compound, symmetry, theory, remark, E_f [eV atom⁻¹]
In3GaO6, R3, revPBE, doubtful: it includes the strain energy of another functional's geometry, -1.4
Al4P3As, Amm2, PBEsol, -, -0.5
Y₃NiSi₂, Pnma, PBE, -, -0.8
ordered Cd₀.₅Hg₀.₅Se₀.₂₅S₀.₂₅Te₀.₅, Pmm2, PBEsol, -, -0.3
PrNiGa, Pnma, PBE, -, -0.5
Cu2ZnSiSe4, I-42m, LDA, -, -0.4
TiMo2ReSe8, P-6m2, rev-vdW-DF2, -, -0.6
Y2ScInN4, R3m, PBE, -, -1.2
PdNiSi₂, P2₁/m, LDA, -, -0.6
Fe₂PdZn, Pmm2, PBE, -, 0.2
ScLuIn₂O₆, I-42m, PBEsol, -, -2.1
ordered Cs₀.₅K₀.₅I, P-3m1, PBE, -, -1.6
Zn₃STe₂, P-3m1, PET-OMAD-S (machine-learned potential), -, -0.3
W₃TaGeSi₇, Cm, LAK, doubtful: it includes the strain energy of another functional's geometry, -0.2
CsNS, Amm2, PBEsol+D3(BJ), -, -0.1
SnSi₄CGe₄, Cm, PBEsol, -, 0.2